According to r2SCAN, Ti16BN15 (space group Im-3m) (no spin) has a volume per atom of 9.6 A^3/atom.

At the r2SCAN level, Ta3Ni7(01-1) (space group No. 2) (non-spin-polarized) shows a work function φ of 4.65 eV.

According to r2SCAN, interstitial He in MgCoGe2O6 (space group C2/c) has a He–host binding energy for a single guest atom of -1.45 eV, a relaxation volume Ω_rel of an interstitial helium atom of 3.8 Å³ and a Δμ_tot of the cell upon incorporation of a single He atom of 0.00 Bohr magnetons.

At the r2SCAN level, RuIr2(01-11) (space group No. 164) shows a surface energy of 2.60 J m⁻².

According to r2SCAN, KMg2Cd2As3(0001) (space group No. 166) has a r2SCAN energy change on adsorption of NH3 without dissociation of -0.62 eV.

At the DFT (r²SCAN) level, MgMo2O4 (space group No. 227) (start: r²SCAN) shows a starting DFT (r2SCAN) gap for G0W0 of 1.52 eV.

According to r²SCAN+rVV10, Zr7WN8 (space group No. 225) has a shear modulus μ of 160 GPa and a modulus of elasticity in tension of 403 GPa.

At the r²SCAN+U level, Tl2VO3 (space group No. 36) shows a volume per atom of 19.2 A^3/atom.

At the r2SCAN level, BaPt2Al (space group No. 194) shows a magnetic moment per atom of 0.00 μB/atom.

At the r2SCAN level, MgCdSi2As4 (space group No. 82) shows a calculated density of 4.32 g cm⁻³, an energy relative to the most stable decomposition products of -2 meV per atom and a cohesive energy of the solid of 3.26 eV atom⁻¹.

According to r2SCAN, Sr2CuSi (space group No. 38) has a volume per atom of 28.1 A^3/atom.

According to r²SCAN+rVV10, the (001) surface of Na5TlF8 (space group Immm) has an ionisation energy I at the semilocal level of 7.63 eV and an electron affinity (semilocal DFT) of 3.56 eV.

At the the study of adsorption in HSE06 (starting from r²SCAN's structures) level, the (001) surface of Zr3ZnO (space group Cmcm) shows a hydrogen adsorption energy calculated with the HSE06 hybrid functional of -1.55 eV.

According to PBEsol, Ta3Ge2(100) (space group No. 127) has a work function φ of 4.02 eV.

At the r2SCAN level, a dilute As impurity in Nb4AlC3 MAX phase shows a ΔH_sol(As on C site) of 2.16 eV, a ΔH_sol(As on C site) at saturation of 3.33 eV and a ΔV per As-for-C substitution of 13.5 Å³.

According to r²SCAN+rVV10, Ge3As2Te6 (space group No. 166) (non-spin-polarized) has a volume per atom of 27.4 A^3/atom.

At the HSE06 level, CaTi5O11 (space group Pnma) shows a theoretical min. direct gap of 4.59 eV, a calculated density of 3.77 g cm⁻³ and an energy relative to the most stable decomposition products of -1 meV per atom.

According to r2SCAN, NiAs-type PtSb(10-10) has a r2SCAN energy change on adsorption of H2S without dissociation of -0.15 eV.

According to HSEsol, InAl31Si16Te16 (space group No. 3) has a magnetic moment per atom of 0.00 μB/atom.

According to r2SCAN, silver bismuth tetraiodide (AgBiI4) (space group No. 74) has an energy separation to the next band at the valence band maximum of 0.03 eV.

According to r2SCAN, Nb2CuSi2(011) (space group No. 71) has a work function φ of 4.49 eV.

At the the study of a defect (r²SCAN, against HSE06's band edges) level, Ga(Ta) in Ba2Ta2O7 (space group No. 63) shows an E_f(defect) at EF = (EV + EC)/2 for the most favorable chemical potentials of 2.14 eV.

At the band alignment in G0W0 (on r²SCAN's bands) level, Ca3SnSe4(001) (space group No. 123) (remark: from the mean of two faces 1.2 eV apart; about 0.5 eV less on a face of like energy) shows a G0W0 ionization potential of 4.46 eV and an EA (G0W0, most stable surface) of 3.54 eV.

At the r²SCAN+rVV10 level, BeAl2SiN4 (space group No. 7) shows a magnetic moment per atom of 0.00 μB/atom.